Simulation summary

- h-BN [P63/mmc], B on N's site next to C on N's site, at the measured lattice, charge +3: r2SCAN (remark: such values missed their lab check, which had only other elements) initial-state B 1s binding-energy shift from the perfect crystal (one atom 0.9 Å from the defect's centre) 4.98 eV, initial-state B 1s binding-energy shift from the perfect crystal (one atom 1.4 Å from the defect's centre) 4.95 eV, initial-state B 1s binding-energy shift from the perfect crystal (one atom 2.2 Å from the defect's centre) 1.91 eV, initial-state B 1s binding-energy shift from the perfect crystal (one atom 2.3 Å from the defect's centre) 3.09 eV, initial-state B 1s binding-energy shift from the perfect crystal (one atom 2.6 Å from the defect's centre, the lower in value of 2 sorts there) 2.37 eV, initial-state B 1s binding-energy shift from the perfect crystal (one atom 2.6 Å from the defect's centre, the higher in value of 2 sorts there) 3.12 eV